First-principles data

HSE06@PBE run on rhombohedral CsKBr2 (R-3m), neutral O interstitial defect (O(i)), simulation box of 28 atoms finished: calculated largest eigenvalue gap in the neighborhood of the Fermi level = 4.575 eV, calculated energy of the lowest unoccupied state relative to the highest occupied state = 4.575 eV
HSE run on cuprite-type Ag2O, (111) face, 10.9 Å thick layer finished: E_vac − E_CBM = 4.3 eV
PET-OMAD-S (machine-learned potential) run on orthorhombic CdHgZn2P2Cl2 (Pmm2) finished: mean atomic volume = 24 Å³ per atom
PBE0@PBE run on tetragonal SnSi2Ge3 (I-4m2), (100) face, H-capped slab of thickness 8.1 Å finished: E_vac − E_VBM = 5.0 eV